DFT results

A Ga atom (bonded to 4 O at 1.80 to 1.90 Å) in amorphous InGaO_x (In/Ga = 3/1) (defect-free, quenched sample 3) was studied in r²SCAN with semicore states (remark: such values missed their lab check; a learned potential made the glass), where its ⁷¹Ga quadrupolar coupling constant C_Q equals 22.2 MHz.

The reaction Ru(tmm)(CO)3 → Ru(tmm)(CO)2* + CO (Ru(tmm)(CO)3 = tricarbonyl(trimethylenemethane)ruthenium) at a full inhibitor layer of (dimethylamino)trimethylsilane (bound by SiMe3(NMe2) + H* → SiC3H9* + C2H7N; 2.7 per nm²), less one molecule per cell, on amorphous WO3 with 4.1 OH per nm² (a model of tungsten's native oxide) (1.46 nm² cell, gas at 10 Pa) was studied in transition-state theory on rev-vdW-DF2//r²SCAN+rVV10 (remark: not checked against measurements; an unconfirmed saddle; one patch of a glass that a learned potential made; with estimated vibrations), where its log10(net TOF / s⁻¹) at 150 °C, without competing reactions equals -13.5, its log10(net TOF / s⁻¹) at 250 °C, without competing reactions equals -10.9 and its log10(net TOF / s⁻¹) at 350 °C, without competing reactions equals -9.1.

Within r²SCAN-D4//ωB97X-D3(BJ), the loss of F⁻ from MoSF3 on gas-phase electron attachment to leave neutral MoSF2 (remark: not checked against measurements) is found to have a thermochemical threshold at 0 K of 1.55 eV.

Within CCSD(T)//ωB97X-D3(BJ), the gas-phase ion-pair formation e⁻ + HfMe(OMe) → Hf(OMe)⁺ + CH3⁻ + e⁻ (remark: not checked against measurements; spin-contaminated) is found to have a thermochemical threshold at 0 K of 9.02 eV.

the gas-phase dissociative ionization e⁻ + BCl2(NEtMe) → BCl(NEtMe) + Cl⁺ + 2 e⁻ was studied in r²SCAN-D4//ωB97X-D3(BJ) (remark: not checked against measurements), where its thermochemical threshold at 0 K equals 18.03 eV.

Within optB86b-vdW on r²SCAN geometries, Rh solute in orthorhombic titanium disilicide (space group Fddd) (rich limits set by the pure elements or spontaneous vacancies, ignoring other compounds) (remark: the same calculation in r2SCAN missed its lab check; this route is in doubt) is found to have an equilibrium activation energy for diffusion by the Ti vacancy mechanism, relative to its most stable site (Ti-rich limit) of 7.99 eV, an activation energy for Si-vacancy-mediated diffusion at equilibrium under Ti-rich conditions, referenced to the most stable site of 1.90 eV, an activation energy for Ti-vacancy-mediated diffusion at equilibrium under Si-rich conditions, referenced to the most stable site of 5.79 eV and an equilibrium activation energy for diffusion by the Si vacancy mechanism, relative to its most stable site (Si-rich limit) of 4.65 eV.

Al on Si's site next to interstitial C in diamond cubic Si (space group Fd-3m) (charge -1, Cs symmetry) was studied in r²SCAN, where its ⟨d(C–Si)⟩ (defect C, 3 neighbors, 64-site cell, 1 k-point) equals 1.780 Å and its net spin magnetic moment equals 0 μB.

Within ωB97M-V/SMD//B3LYP-D4, the Si-O hydrolysis step in acidic wet etching of SiO2 (modeled by the Si(OH)3-OSi(OH)3 cluster) with aqueous H3O⁺ (3 further explicit waters, etchant at 1 mol/L, associative path) (remark: this method missed its lab check; probably too high, as the hydronium must stay beside the bond) is found to have an electronic complexation energy (reactant complex minus separated reactants) of -54.4 kJ mol⁻¹, an electronic energy change from the isolated reactants to the first TS (silicon–oxygen bond formation and hydrogen transfer) of 16.3 kJ mol⁻¹, an electronic energy of the intermediate (IM, adduct) relative to the separated-reactant asymptote of 12.1 kJ mol⁻¹, an electronic energy of the second transition state (Si–O bond breaking with hydrogen transfer) with respect to the isolated reactants of 20.3 kJ mol⁻¹ and a product complex (PC) electronic energy relative to infinitely separated reactants of -37.0 kJ mol⁻¹.

the aqueous oxidation of the Si-Si bond of SiH(OSiH3)2-SiH3 (a cluster model of silicon's native oxide) by H2O2 (3 further explicit waters, etchant at 1 mol/L, multistep oxidation) was studied in r²SCAN-D4/SMD//B3LYP-D4 (remark: this method missed its lab check), where its Gibbs free energy of the reactant complex relative to the separated reactants at 25 °C equals 32.0 kJ mol⁻¹, its Gibbs energy of the addition intermediate at 25 °C measured from the isolated reactants equals 55.5 kJ mol⁻¹, its free energy of the second transition state (Si–O bond forming, Si–Si and O–O bonds breaking, hydrogen transfer) with respect to the isolated reactants at 25 °C equals 55.6 kJ mol⁻¹ and its G(product complex) − G(separated reactants) at 25 °C equals -509.6 kJ mol⁻¹.

gaseous disilazane was studied in ωB97X-D3(BJ), where its minimum Si-H bond length equals 1.481 Å, its length of the longest Si–H bond equals 1.487 Å, its internuclear distance of the Si–N bond equals 1.726 Å and its internuclear distance of the N–H bond equals 1.011 Å.

a 5-layer WSe2 slab with the stacking sequence AbA-BcB-CaC-AbA-BcB (sites lettered from the bottom, anions in capitals) was studied in r²SCAN+rVV10, where its lattice constant set equal to that of the freestanding monolayer equals 3.303 Å, its dipole potential step (upper vacuum relative to lower vacuum) equals -194.0 mV and its 2D sheet polarization normal to the plane (positive toward the top) equals -1.718 pC/m.

the gas-phase dissociation ZrCp(NH2)⁺ → Zr(NH2)⁺ + Cp was studied in ωB97M-V//ωB97X-D3(BJ) (remark: not checked against measurements), where its fragmentation energy at 0 K equals 4.90 eV.

Within GGA-PBEsol, orthorhombic BiPd3 (space group Pmma) (r2SCAN structure, axes c < b < a) is found to have an areal ballistic conductance for transport normal to the (111) plane of 0.384 ×10¹⁵ S/m².

Within ωB97M-V//r²SCAN+rVV10, the etch reaction ScF3(s) + CH3OH(g) → ScF2(OCH3)(g) + HF(g) of ScF3 (bulk) (space group Pm-3m) (remark: only r2SCAN+rVV10 has a lab check's verdict) is found to have an overall reaction energy per removed atom of 4.27 eV.

Within RPBE on r²SCAN geometries, Na_Ta in a-Ta2N (mean over sites) (remark: not checked against measurements; a learned potential made the glass) is found to have a substitutional formation energy referenced to bulk Na and bulk Ta of 1.94 eV.

Within B2GP-PLYP-D3(BJ)//ωB97X-D3(BJ), the gas-phase dissociation GeEt3 → GeEt2 + C2H5 (remark: not checked against measurements) is found to have a dissociation energy at 0 K of 1.94 eV.

Within B2GP-PLYP-D3(BJ)//ωB97X-D3(BJ), gaseous GeH2(PMe3) (name: dihydrido(trimethylphosphine)germanium) (remark: not checked against measurements; the ion is at best metastable) is found to have an anion VDE (anion is a weakly bound complex of fragments) of 1.23 eV.

the [Sn(HPO4)(OH)2]²⁻ dianion in the aqueous phase (trigonal pyramidal, singlet, ligand bound by 1 phosphoryl O, protonated at phosphoryl O; ligand, in any protonation state: phosphate) was studied in B3LYP-D4/C-PCM with no outer waters, where its bond length from Sn to the ligand's phosphoryl O equals 2.189 Å, its shortest Sn–OH bond length equals 2.094 Å and its maximum Sn–O bond length to a hydroxide ligand equals 2.159 Å.

V_Ni on the Al/Ni-terminated (110) surface of CsCl-type NiAl (ideal cut) was studied in GGA-PBEsol (remark: the same calculation in r2SCAN missed its lab check on pure metals' adatoms), where its migration barrier along [001] equals 2.03 eV, its sum of formation and migration energies for diffusion along [001], stoichiometric composition at 300 °C equals 2.72 eV, its migration energy barrier transverse to [001] equals 1.80 eV and its activation energy Q for diffusion transverse to [001], formation plus migration, at exact stoichiometry and 300 °C equals 2.49 eV.

The reaction O-MoCl4* + BH3 → O-MoHCl3* + BH2Cl (ligand swap with a co-reactant; following O-H* + MoCl5 → O-MoCl4* + HCl; the grafted Mo is bonded to one O of the surface) on α-cristobalite SiO2(101) with 4.9 single silanols per nm² (1.63 nm² cell) was studied in transition-state theory on rev-vdW-DF2//r²SCAN+rVV10 (remark: not checked against measurements; the products lie above the transition state), where its log₁₀ of the rate of crossing the barrier from the gas, per free site, in s⁻¹, at p = 1 Torr and T = 200 °C equals 4.3, its log₁₀ of the rate of crossing the barrier from the gas, per free site, in s⁻¹, at p = 1 Torr and T = 300 °C equals 4.0, its log₁₀ of the rate of crossing the barrier from the gas, per free site, in s⁻¹, at p = 1 Torr and T = 400 °C equals 3.8, its log10 k_ads→TS (k in s⁻¹) at 100 °C equals 4.6, its log10 k_ads→TS (k in s⁻¹) at 200 °C equals 6.5 and its log10 k_ads→TS (k in s⁻¹) at 300 °C equals 7.8.

Within r²SCAN-D4//ωB97X-D3(BJ), the gas-phase dissociative electron attachment e⁻ + Ta(CF3)F4 → Ta(CF3)F3 + F⁻ (remark: not checked against measurements) is found to have a thermochemical threshold at 0 K of 2.83 eV.

An O atom (bonded to 3 In and 1 Zn; 2.59 Å from the defect) at interstitial H (charge -1; as H on metal; nearest metals In at 1.8 Å, Ga at 2.8 Å, In at 3.1 Å, In at 3.1 Å and Zn at 3.2 Å) in a-InGaZnO4 (low density, 4.75 g/cc) was studied in r²SCAN (remark: not checked against measurements; a learned potential made the glass; usually not the lowest form at this charge; without the cell's charged background, about 0.2 eV higher per unit of positive charge; with the core hole its sign may differ), where its ΔE_B(O 1s, initial state) with respect to the pristine-film O average equals 0.08 eV and its O 1s binding energy shift without final-state effects, relative to the same atom in the absence of the defect equals -0.79 eV.

N_O in orthorhombic Hf0.5Zr0.5O2 between TiN(111) electrodes with 5.6 extra O per nm² (1.3 Å from the electrode's outer plane at interface 2, at a site bonded to 3 Ti + 1 Zr, 6.3×10¹³ per cm²) was studied in r²SCAN (remark: one site in one model; the oxide holds a little charge at the Fermi level; only its sign was checked against measurements), where its electron Schottky barrier shift (positive if the effective work function rises) equals 0.07 eV.

Al_C in cubic carbon (space group Fd-3m) (charge 0, spin 1/2, about C3v symmetry, nucleus: C with 4 C at 1.54 Å, 2.73 Å from the atom with the most spin, mean of 3 alike) was studied in PBEsol on HSE06 geometries, where its A_iso(¹³C) equals -2.07 MHz, its b(¹³C) (where A∥ = a + 2b) equals 0.62 MHz and its atomic spin population (Voronoi partitioning) equals 0.002 electrons.